{"compound": "a C vacancy near the interface of SiO2 on 4H-SiC(1-100)", "system": "2.0 Å into the 4H-SiC from interface 1, at a site bonded to 4 Si", "method": "HSE", "remark": "one site in one model", "total spin magnetisation in charge state -2 [μ_B]": 0.00, "shortest Si-Si distance across the vacancy in charge state -2 [Å]": 2.40}